Computed values

intermetallic Zr₂Co₂Cu in P4/mbm / PET-OMat-S (machine-learned potential) / c44 48.38 GPa / VRH Poisson's ratio 0.397 / longitudinal sound velocity vl (polycrystalline) 4.803 km/s / aggregate shear-wave velocity VS 1.983 km/s / Debye temperature ΘD from the average sound velocity 267.6 K